DFT results

We ran r2SCAN+rVV10 on a surface Cu atom (bonded to 9 Cu, and to O of the adsorbate; 0.1 Å above the adsorbate-free surface's top heavy atom) beside intact adsorbed H2O on bare Cu(111) surface (adsorption density 1.14 nm⁻²) and found that its min. Cu-Cu bond distance is 2.54 Å, its longest Cu–Cu bond length is 2.55 Å and its surface–adsorbate Cu–O bond length is 2.21 Å.